DFT results

clean (001)-oriented monoclinic HfO2 surface, O atom (bonded to C, and to 2 Hf of the surface) of intact adsorbed CoCp(CO)2, coverage = 0.95/nm2
functional: r2SCAN+rVV10
remark: the surface is metastable, as it has a lower form; a bond of the surface opens
interatomic distance between bonded O and C atoms: 1.31 angstrom
distance from adsorbate O to the bonded surface Hf atom: 2.23 angstrom
perpendicular height above the outermost heavy atom of the adsorbate-free substrate: 0.3 angstrom